DFT results

[r2SCAN+U] copper cobaltite (CuCo₂O₄) [I4₁/amd]: shortest Co–O distance = 1.90 angstrom, shortest Cu–O distance = 1.93 angstrom
[r²SCAN] La2RuZn [P21/m]: L* value = 81, a* = 1, yellowness (b*) = -1, chroma C* = 2
[r²SCAN] Gd₃Sb₅O₁₂ [I4̄3m]: compression modulus = 68 GPa
[r²SCAN] LaRh₆Ge₃As [P6̄m2]: L* value = 77, a* = 1, yellowness (b*) = 0.00, chroma C* = 1